DFT results

Mg5Se4Te [R3m]
functional: GGA-PBEsol
average volume per atom: 27 Å³/atom

β-acetonitrile (C2H3N) [Cmc21], at 2 GPa
functional: HSE12
conduction-band effective mass: 1.01 m_0

Zr3Co2Cu [Cmmm]
functional: LDA
remark: doubtful: it includes the strain energy of another functional's geometry
E_form: -0.3 eV/atom

SrLiSeF [P4/nmm]
functional: WC
E_form: -2.5 eV/atom

C6H8Al2O4 [P-1], +2% uniaxial strain along [001], other dimensions held
functional: HSE06+D3(BJ)
computed minimum direct band gap: 4.401 eV
directionally averaged hole effective mass (harmonic mean): 1.173 m_0

Ba2Cu4Sn3Bi [P-4m2], +2% biaxial strain in the (100) plane
functional: r²SCAN
average volume per atom: 25 Å³/atom

YScSe [P4/nmm], -1.6% biaxial strain in the (001) plane
functional: LAK
computed E_g: 0.0 eV

Mg6SnSiNF [F-43m]
functional: LDA
computed E_g: 0.0 eV

NiTi [P-3], +1% biaxial strain in the (0001) plane
functional: GGA-PBEsol
density of states N(E) averaged over approximately E_F ± 0.4 eV: 1.216 states/eV per atom
strain energy: 1.328 meV atom⁻¹
average in-plane stress (σ_xx + σ_yy)/2 (tensile > 0): 1.701 GPa

MoW6 [C2/m]
functional: LDA
remark: doubtful: it includes the strain energy of another functional's geometry
E_form: 0.0 eV/atom

Hf6Ga2Si [P4/mmm]
functional: MS2
density of states N(E) averaged over approximately E_F ± 0.2 eV: 0.994 states/eV per atom

ordered NbS1.5Te0.5, 2D sheet
functional: GAM
density of states N(E) averaged over approximately E_F ± 0.2 eV: 0.783 states/eV per atom

NaLaTi2O6 [P4/mmm]
functional: HSE
computed E_g: 3.4 eV

AgCd2GaSe4 [Pm]
functional: r²SCAN
unit-cell edge length a: 6.984 Å
unit-cell edge length b: 4.186 Å
lattice constant c: 7.458 Å
crystallographic density D_x: 5.471 g/cc
mean distance to the closest neighbouring atom: 2.498 Å
conventional unit cell angle β: 90.61 deg
observed: AgCd2GaSe4 (orthorhombic wurtzite superstructure): density = 5.763 g/cm³ (calculated from lattice parameters)

Tl2MgCl2I2 [I4/mmm], external pressure of 1.5 GPa
functional: WC
computed E_g: 2.8 eV

LiCd2GaTe4 [I-42m]
functional: LAK
computed E_g: 1.9 eV

Fe3PO7 [R3m], keeping the Ni3PO7 lattice
functional: r²SCAN
mean distance to the closest neighbouring atom: 1.687 Å
average of the 5 shortest interatomic distances from the Fe site: 1.901 Å

CaCdOS [P63mc]
functional: DD-RSH-CAM
computed minimum direct band gap: 3.456 eV

ThTeF2 [Pmmn]
functional: r²SCAN
crystallographic density D_x: 8.468 g/cc
mean distance to the closest neighbouring atom: 2.659 Å
unit-cell edge length a: 4.210 Å
unit-cell edge length b: 5.833 Å
lattice constant c: 6.351 Å
average of the 16 shortest interatomic distances from the Te site: 3.447 Å

Ru2CoNiAl4 [P4mm]
functional: rVV10
remark: doubtful: it includes the strain energy of another functional's geometry
E_form: -0.6 eV/atom

FeCo3N [Pm-3m], +1.2% uniaxial strain along [110]
functional: GGA-PBEsol
crystallographic density D_x: 8.146 g/cc
mean distance to the closest neighbouring atom: 1.994 Å
shortest N nearest-neighbour distance: 1.838 Å
longest N bond length in the first coordination shell: 1.849 Å
average transverse strain: -0.364 %

BSiSbN4 [R3]
functional: rVV10
directionally averaged hole effective mass (harmonic mean): 1.546 m_0

Sc3Hf2N4 [R-3m]
functional: PET-OMAD-S (machine-learned potential)
average volume per atom: 13 Å³/atom

VCoSi [F-43m]
functional: WC
directionally averaged hole effective mass (harmonic mean): 0.675 m_0

Pd2Se3 [R-3m]
functional: SevenNet-l3i5 (machine-learned potential)
remark: doubtful: it includes the strain energy of another functional's geometry
E_form: -0.3 eV/atom

CsRbNiI5 [Imm2]
functional: WC
maximum atom-resolved spin moment: 0.680 μB

CoPdSi2 [P21]
functional: LAK
remark: doubtful: it includes the strain energy of another functional's geometry
E_form: -0.1 eV/atom

PtPdSi2 [P21/m]
functional: optB88-vdW
density of states N(E) averaged over approximately E_F ± 0.2 eV: 0.254 states/eV per atom

GaAl4PAs4 [R3m]
functional: DD-RSH-CAM
computed E_g: 2.1 eV

In4Ga3AlAs8 [P-4m2], -3% uniaxial deformation along [110]
functional: MACE-MPA-0 (machine-learned potential)
strain energy: 2.611 meV atom⁻¹
longitudinal stress in uniaxial tension (+) or compression (−): -1.013 GPa

AuTlI4 [C2/m], external pressure of 0.5 GPa
functional: HSE
photon energy at which the absorption coefficient reaches 10 μm⁻¹: 1.824 eV
optical reflectance for 589 nm light: 29.13 %
RI at 589 nm: 2.813
extinction coefficient k at 589 nm: 1.157
RI at 193 nm: 1.569
extinction coefficient k at 193 nm: 1.592

W2MoCo2Ni7 [C2/m], -1.5% isotropic strain within the (010) plane
functional: r²SCAN
longest W bond length in the first coordination shell: 2.631 Å
perpendicular strain ε_⊥ along the (010) normal: 1.487 %